K3MnH5 (I4/mcm), neutral Mn interstitial, 36-atom cell, from the pure elements by DFT (r2SCAN) (remark: not the ground state) => energy of formation 2.34 eV
Cd₃In₂GeO₈ (#8), neutral cadmium on the indium site (Cd_In) (6-fold site), 28 atoms per supercell, pure elements as reference by DFT-PBEsol => energy of formation 2.81 eV
Cu14AlSn (Amm2), neutral Cu vacancy (site 7 of 7), 48-atom cell, from the pure elements by DFT (r2SCAN) => energy of formation 0.87 eV
Cs₂Al₂P₂O₉ (#2), neutral missing phosphorus atom (v_P), 45 atoms per supercell, pure elements as reference by MS0 (remark: doubtful: it includes the strain energy of another functional's geometry) => energy of formation 12.00 eV
MgAg₁₂Sn₃ (#123), neutral missing silver atom (v_Ag) (site 1 of 5), 32 atoms per supercell, pure elements as reference by r2SCAN-L (remark: doubtful: it includes the strain energy of another functional's geometry) => energy of formation 0.95 eV
In3Al5PAs7 (Pm), neutral In vacancy (site 2 of 3), 32-atom cell, from the pure elements by DFT-PBEsol (remark: doubtful) => energy of formation 3.30 eV
Ge₆S₃SeTe₂ (#6), neutral tellurium on the selenium site (Te_Se), 48 atoms per supercell, pure elements as reference by hybrid DFT (HSE06) (remark: doubtful: it includes the strain energy of another functional's geometry) => energy of formation 0.54 eV
WV₃SeTe₇ (#160), neutral missing vanadium atom (Va_V) (site 2 of 3), 36 atoms per supercell, pure elements as reference by r2SCAN+rVV10 (remark: doubtful: the cells may differ in a second way, such as a distortion that only some of them made, so their differences needn't come from the stated change) => energy of formation 2.56 eV
LaAu10Ag2 (P-1), neutral Ag vacancy (site 2 of 2), 26-atom cell, from the pure elements by PET-MAD-S 1.6 (machine-learned potential) => energy of formation 0.54 eV
TiCoNiZn (F-43m), neutral Zn vacancy, 32-atom cell, from the pure elements by PET-OMat-S (machine-learned potential) => energy of formation 2.26 eV
CrIr₂Rh (#38), neutral hydrogen in an interstitial position (Hᵢ), 32 atoms per supercell, pure elements as reference by r2SCAN+rVV10 (remark: doubtful: it includes the strain energy of another functional's geometry) => energy of formation 0.34 eV
rutile hafnium(IV) oxide, neutral missing oxygen atom (v_O), 24-atom simulation cell, Hf-rich chemical potentials by MACE-MPA-0 (machine-learned potential) => energy of formation 0.67 eV
AgCu₅P (#123), neutral missing copper atom (v_Cu) (11-fold site), 28 atoms per supercell, pure elements as reference by hybrid DFT (HSE06) (remark: doubtful: it includes the strain energy of another functional's geometry) => energy of formation 0.61 eV
Hf₃S₃Se₂Te (#156), neutral sulfur on the tellurium site (S_Te), 36 atoms per supercell, pure elements as reference by r2SCAN+D3(BJ) => energy of formation -1.44 eV
CaCu₂Zn₂ (#139), neutral missing zinc atom (v_Zn), 25 atoms per supercell, pure elements as reference by DFT (LDA) (remark: doubtful: it includes the strain energy of another functional's geometry) => energy of formation 1.30 eV
Ca₆NiAs₂ (#189), neutral nickel on the arsenic site (Ni_As), 27 atoms per supercell, pure elements as reference by hybrid DFT (HSE06) (remark: doubtful: it includes the strain energy of another functional's geometry) => energy of formation 3.36 eV
Co₃AuSb₁₂ (#148), neutral gold on the antimony site (Au_Sb) (next to 2 Co), 32 atoms per supercell, pure elements as reference by DFT-PBEsol => energy of formation 0.84 eV
ScCu₈Sn₃ (#156), neutral missing copper atom (v_Cu) (site 4 of 4), 36 atoms per supercell, pure elements as reference by PET-OMat-S (machine-learned potential) => energy of formation 0.70 eV
InAl7P5As3 (Cm), neutral As vacancy (site 2 of 3), 32-atom cell, from the pure elements by MACE-MPA-0+D3(BJ) (machine-learned potential) => energy of formation 2.66 eV
SrMgPd₅P₂ (#123), neutral magnesium on the strontium site (Mg_Sr), 36 atoms per supercell, pure elements as reference by PET-OMat-S (machine-learned potential) => energy of formation 1.27 eV
V6MnCo (P4/mmm), neutral Co vacancy, 32-atom cell, from the pure elements by DFT (r2SCAN) => energy of formation 3.80 eV
Hf₃IrAu₂Al₃ (#157), neutral missing gold atom (v_Au), 27 atoms per supercell, pure elements as reference by MACE-MPA-0 (machine-learned potential) => energy of formation 2.52 eV
Ba₂Pt₃Zn₆ (#157), neutral native zinc interstitial (Znᵢ), 33 atoms per supercell, pure elements as reference by hybrid DFT (HSE06) (remark: doubtful: it includes the strain energy of another functional's geometry) => energy of formation 0.05 eV
BaMo6Te8 (R-3), neutral Te vacancy (4-fold site), 30-atom cell, from the pure elements by MS-PBEl (remark: doubtful: it includes the strain energy of another functional's geometry) => energy of formation 2.71 eV
CdSnZn₂O₄ (#6), neutral missing zinc atom (v_Zn) (site 1 of 2), 32 atoms per supercell, pure elements as reference by DFT (LDA) (remark: doubtful: it includes the strain energy of another functional's geometry) => energy of formation 3.90 eV
Ru₃Co (#187), neutral carbon in an interstitial position (Cᵢ), 36-atom simulation cell, Co-rich chemical potentials by hybrid DFT (HSE06) (remark: doubtful: it includes the strain energy of another functional's geometry) => energy of formation -0.74 eV
PdNiZn₅ (#123), neutral missing nickel atom (v_Ni), 28 atoms per supercell, pure elements as reference by MACE-MPA-0 (machine-learned potential) (remark: doubtful: it relaxed to a cell whose proportions differ from the given one's by over 8%) => energy of formation 0.44 eV
Ge₃Si (#160), neutral silicon on the germanium site (Si_Ge) (site 3 of 6), 72-atom simulation cell, Ge-rich chemical potentials by hybrid DFT (HSE06) (remark: doubtful: it includes the strain energy of another functional's geometry) => energy of formation -0.07 eV
TiIrGe (#190), neutral missing titanium atom (v_Ti), 36 atoms per supercell, pure elements as reference by PET-MAD-S 1.6 (machine-learned potential) => energy of formation 3.58 eV
TiSn3S8 (R-3m), neutral Sn interstitial, 24-atom cell, from the pure elements by DFT-PBEsol (remark: doubtful) => energy of formation -0.79 eV
NaFeAlH₆ (#149), neutral missing iron atom (v_Fe), 72 atoms per supercell, pure elements as reference by r2SCAN+rVV10 (remark: doubtful: it includes the strain energy of another functional's geometry) => energy of formation 3.55 eV
YSc₅InN₇ (#8), neutral lithium in an interstitial position (Liᵢ), 28 atoms per supercell, pure elements as reference by vdW-DF-cx (remark: doubtful: it includes the strain energy of another functional's geometry) => energy of formation 2.47 eV